Calculated properties

[GGA-PBEsol] FeCuP₂O₆ in R3: formation energy = -1.3 eV per atom
[r2SCAN meta-GGA] Sc₃Y₂Ga₂N₇ in R3m, (0001)-plane biaxial strain: -2.4%: lattice constant a = 3.159 Å, lattice constant c = 55.05 Å, density = 5.760 g/cm³, mean distance to the nearest neighbour = 2.222 Å, shortest distance from Y to its first shell of neighbours = 2.329 Å, longest distance from Y to its first shell of neighbours = 2.351 Å
[HSE06 hybrid DFT] MgIn2SiN4 in I-42m, +2.4% biaxial strain in the (001) plane: lattice constant a = 4.896 Å, lattice constant c = 8.708 Å, density = 5.378 g/cm³, mean distance to the nearest neighbour = 1.912 Å, shortest distance from Si to its first shell of neighbours = 1.767 Å, longest distance from Si to its first shell of neighbours = 1.767 Å
[PET-OMat-S (machine-learned potential)] PtPdGe2 in Pmn21, +1.5% biaxial strain in the (001) plane: energy relative to the unstrained cell = 4.196 meV/atom, mean in-plane stress, positive in tension = 2.603 GPa
[PBEsol+D3] In₂CS in I4̄2d: elastic Debye temperature = 311.9 K
[PET-MAD-S 1.6 (machine-learned potential)] ZrNbW₄Cr₂N₄ in I4mm, uniaxial strain ∥ [001]: -1.2%: volume = 12 Å³ per atom
[r2SCAN meta-GGA] V₂MoZrN₄ in P6̄m2: formation energy = -1.0 eV per atom
[MS-B86bl] Ba₄Fe in Pm3̄m: formation energy = 0.3 eV per atom